In4GeS4 [Pa-3, no. 205] by r2SCAN → bulk over shear modulus 1.69, longitudinal sound speed 3.53 km/s, transverse sound speed 2.03 km/s, mean sound speed 2.26 km/s, Debye temperature 227 K, minimum lattice thermal conductivity 0.48 W/(m K)